DFT results

According to r2SCAN+SOC, a HfPd4Zn5(110) slab (P4/mmm) (8.7 Å film) has a workfunction of 4.55 eV.

At the GAM level, a neutral Va_Y center in Y2Au2In (P4/mbm) (30-atom cell) shows a density of electronic states g(E) within roughly 0.4 eV on either side of the Fermi level of 0.670 states/eV per atom.

At the TM level, a Ta_Nb center in Nb3Ru (Pm-3n) (1 in 24) shows a density of electronic states g(E) within roughly 0.4 eV on either side of the Fermi level of 0.745 states/eV per atom.

At the MEAM (force field) level, a FePt8(100) slab (I4/mmm) (8.3 Å film) shows a surface formation energy of 2.37 J/m².